First-principles data

MgSnCu4 (space group F-43m) by r2SCAN meta-GGA → formation energy from the elements -0.1 eV per atom
Bi4SSeTe4 (space group Cm) by PBEsol+D3(BJ) → formation energy from the elements -0.3 eV per atom
AgHfS4Sc (space group Imma) by DFT (PBEsol) → formation energy from the elements -1.4 eV per atom
PdCuSn2 (space group Fm-3m) by DFT-LDA → formation energy from the elements -0.1 eV per atom
GaMn4Pb4Zn3 (space group Amm2) by r2SCAN meta-GGA (remark: not the ground state) → formation energy from the elements 0.0 eV per atom
RbMgAsBr5Cl (space group P1) by BEEF-vdW → formation energy from the elements -1.3 eV per atom
Ga2Pt2Zn (space group P-3m1) by DFT (PBEsol) → formation energy from the elements -0.6 eV per atom
SrMg2AsP (space group P3m1), 1 + 1 superlattice by r2SCAN meta-GGA → formation energy from the elements -1.2 eV per atom
Nb5Pt2Ta3 (space group Amm2) by r2SCAN meta-GGA → formation energy from the elements -0.2 eV per atom
MgZr3 (space group P-6m2) by PET-OMat-S (machine-learned potential) → formation energy from the elements 0.0 eV per atom
MgCdO2 (space group I-42d) by DFT-LDA → formation energy from the elements -2.0 eV per atom
ClMgS2Sb (space group C2/m) by DFT (PBEsol) → formation energy from the elements -1.0 eV per atom
HfMo2N6Nb3 (space group P3m1) by r2SCAN meta-GGA → formation energy from the elements -1.0 eV per atom
IO6RbSr2 (space group R-3) by PBEsol+D3(BJ) (remark: doubtful: it includes the strain energy of another functional's geometry) → formation energy from the elements -2.0 eV per atom
AuCd2GaTe4 (space group I-42m) by DFT (PBEsol) → formation energy from the elements -0.3 eV per atom
Hf2Ni2Sn (space group Cmmm) by r2SCAN meta-GGA → formation energy from the elements -0.5 eV per atom
Br3Cs2CuFr2 (space group Cmmm) by DFT (PBEsol) → formation energy from the elements -1.2 eV per atom
Co4GaSn3 (space group Pmmm) by DFT (PBEsol) → formation energy from the elements 0.0 eV per atom
HfO3Zn (space group Pnma) by r2SCAN+D3(BJ) (remark: doubtful: it includes the strain energy of another functional's geometry) → formation energy from the elements -2.8 eV per atom
AlGaPBi (space group Cc) by DFT-LDA → formation energy from the elements -0.2 eV per atom
Mg2S4SeZn3 (space group I-4m2) by vdW-DF2 → formation energy from the elements -1.2 eV per atom
InSr4Zn (space group P4/mmm) by r2SCAN meta-GGA → formation energy from the elements -0.3 eV per atom
BRu3V (space group Pm-3m) by DFT-LDA → formation energy from the elements 0.0 eV per atom
Li2SbSe4Y (space group P2/m) by r2SCAN+D3(BJ)-ATM (remark: doubtful: it includes the strain energy of another functional's geometry) → formation energy from the elements -1.3 eV per atom